DFT results

DFT-PBEsol gives HfCoNi2Si4 in Pm a minimum first-shell distance around Si of 2.193 Å and a maximum distance from Si to its first-shell neighbors of 2.856 Å. DFT-PBEsol predicts that CoNi3Si2 in P21/m, #11 has a minimum first-shell distance around Si of 2.275 Å and a maximum distance from Si to its first-shell neighbors of 2.725 Å.